DFT-r2SCAN gives tetragonal YNiSi [P4/nmm] a ρ of 5.50 g/cm³, a decomposition energy ΔEd (compound minus competing phases) of 33 meV atom⁻¹, a cohesive energy of the solid of 5.29 eV atom⁻¹ and an electronic density of states at the Fermi level N(EF) of 0.90 per eV per atom.
DFT-PBEsol predicts that ErZrRu2 [P4/mmm] has a ρ of 10.89 g/cm³ and an electronic density of states at the Fermi level N(EF) of 0.36 per eV per atom.